According to r²SCAN, the (101) facet of barium aluminum oxide Ba3AlO5 (I4/mcm) has a surface energy σ of 0.64 J/m². According to r²SCAN, the (110) surface of PdSe2 (C2/c) has a surface energy σ of 0.65 J/m². At the r²SCAN level, a (120)-oriented VSbO4 surface (Pnna) (remark: perhaps lowered by a distortion) shows a surface energy σ of 0.51 J/m². According to r²SCAN, the (001) facet of zirconium niobium carbide Zr4NbC5 (I4/mmm) has a surface energy σ of 1.66 J/m².